First-principles data

Compound  Symmetry  Case  Method  Remark  Result
chalcopyrite CuAlSe2  I-42d  -1% uniaxial strain along [001]  DFT-PBEsol  -  hole conductivity effective mass (directional harmonic mean) 0.319 m₀; energy relative to the unstrained structure 0.345 meV/atom; σ (uniaxial, tension positive) -0.492 GPa
GaBr₂I  C2/m  at 6 GPa  optB88-vdW  -  hole conductivity effective mass (directional harmonic mean) 1.003 m₀
LuScGe2O7  C2  -  MS1  -  hole conductivity effective mass (directional harmonic mean) 2.423 m₀
AgSr₂LiP₂  P-6m2  -  DFT-r2SCAN  -  hole conductivity effective mass (directional harmonic mean) 0.169 m₀; modulus of rigidity (Hill average) 39.42 GPa; Young's modulus (Voigt–Reuss–Hill average) 95.46 GPa; elastic stiffness constant C11 126.2 GPa; elastic stiffness constant C12 35.14 GPa
SbCl₅ (antimony pentachloride)  P6₃/mmc  at 0.5 GPa  PBEsol+D3(BJ)  doubtful  hole conductivity effective mass (directional harmonic mean) 4.149 m₀
CSe2  Cmce  at 3 GPa  DFT-r2SCAN  -  hole conductivity effective mass (directional harmonic mean) 0.462 m₀
LiNbO3-type magnesium titanate  R3c  -  HLE16  -  hole conductivity effective mass (directional harmonic mean) 2.562 m₀
C₄H₉NO₂Se  P-1  -0.5% uniaxial strain along [010]  rVV10  -  hole conductivity effective mass (directional harmonic mean) 2.439 m₀; energy relative to the unstrained structure -0.003 meV/atom; σ (uniaxial, tension positive) -0.287 GPa
ZnGa₂S₄ (zinc thiogallate)  P-3m1  -  r2SCAN+rVV10  -  hole conductivity effective mass (directional harmonic mean) 0.543 m₀
SiGeS4  I-4  -3% biaxial strain in the (100) plane  SCAN  -  hole conductivity effective mass (directional harmonic mean) 1.092 m₀
HfO₂ (hafnium oxide)  Pa-3  -  DFT-r2SCAN  doubtful: two programs disagree under PBEsol  hole conductivity effective mass (directional harmonic mean) 1.256 m₀
C₃H₃BrO₂  Cmc2₁  at 3 GPa  r2SCAN+D3(BJ)  -  hole conductivity effective mass (directional harmonic mean) 2.916 m₀; 50th-percentile optical transition energy 8.630 eV
AuCs₂H₅  I4mm  -  DFT-PBEsol  -  hole conductivity effective mass (directional harmonic mean) 1.230 m₀
IrTeBr  C2/m  -  rMS-RPBEl  -  hole conductivity effective mass (directional harmonic mean) 0.846 m₀
Li4CuBr5  R3m  -  AM05  -  hole conductivity effective mass (directional harmonic mean) 1.232 m₀
ZnCs₂Si  Cmcm  -3% biaxial strain in the (001) plane, other dimensions held  DFT (LDA)  -  hole conductivity effective mass (directional harmonic mean) 0.538 m₀
VCu₂NaS₄  P-42m  -1.2% uniaxial strain along [110]  DFT-PBEsol  doubtful  hole conductivity effective mass (directional harmonic mean) 0.790 m₀
GaAgSe₂O₈  C2/m  +3.6% uniaxial strain along [001]  DFT-r2SCAN  doubtful: two programs disagree under PBEsol  hole conductivity effective mass (directional harmonic mean) 4.303 m₀
Mg4ZnSeTe4  I-4m2  -  DFT-r2SCAN  -  hole conductivity effective mass (directional harmonic mean) 0.497 m₀
Na2AlH5  P4/mmm  -  N12  -  hole conductivity effective mass (directional harmonic mean) 0.963 m₀; modulus of rigidity (Hill average) 10.19 GPa; Young's modulus (Voigt–Reuss–Hill average) 26.88 GPa; elastic stiffness constant C11 52.51 GPa; elastic stiffness constant C12 0.23 GPa
LaCN₂Cl  P2₁/m  -2.4% biaxial strain in the (001) plane  DFT-PBEsol  doubtful  hole conductivity effective mass (directional harmonic mean) 0.881 m₀
MgSc2SnO6  P-6m2  -  DFT-PBEsol  -  hole conductivity effective mass (directional harmonic mean) 1.201 m₀
GaIn₂TeSe₂  Cm  -  DFT (LDA)  -  hole conductivity effective mass (directional harmonic mean) 0.148 m₀
GeO2  Ama2  -  optB88-vdW  -  hole conductivity effective mass (directional harmonic mean) 4.707 m₀
ZnTl₂S₂  Ibam  -  DFT-PBEsol  -  hole conductivity effective mass (directional harmonic mean) 0.773 m₀
C₂I₄O₂Pt₂  C2/c  -0.8% biaxial strain in the (010) plane  r2SCAN+D3(BJ)  doubtful  hole conductivity effective mass (directional harmonic mean) 1.909 m₀
ordered GaTe₀.₂₅Se₀.₇₅  Cm  +2.4% uniaxial strain along [010]  rev-vdW-DF2  -  hole conductivity effective mass (directional harmonic mean) 0.131 m₀; energy relative to the unstrained structure 3.221 meV/atom; σ (uniaxial, tension positive) 1.646 GPa
NaHSe  P21/m  +2.25% shear strain between [001] and [010]  optB86b-vdW  -  hole conductivity effective mass (directional harmonic mean) 0.657 m₀
AlBa₂O₃Br  P4/nmm  -  DFT-PBEsol  -  hole conductivity effective mass (directional harmonic mean) 1.590 m₀; modulus of rigidity (Hill average) 28.42 GPa; Young's modulus (Voigt–Reuss–Hill average) 68.67 GPa; elastic stiffness constant C11 114.0 GPa; elastic stiffness constant C12 71.05 GPa
C₆H₁₄S₅  C2  at 3 GPa  rVV10  -  hole conductivity effective mass (directional harmonic mean) 1.367 m₀
C₂₄H₂₈N₂O₄  C2/c  -  rVV10  doubtful  hole conductivity effective mass (directional harmonic mean) 5.018 m₀
ordered SrCaSi₀.₅Ge₀.₅  Imma  +3% biaxial strain in the (001) plane, other dimensions held  DFT-PBEsol  -  hole conductivity effective mass (directional harmonic mean) 0.376 m₀; energy relative to the unstrained structure 10.86 meV/atom; average in-plane stress (σ_xx + σ_yy)/2 (tensile > 0) 1.852 GPa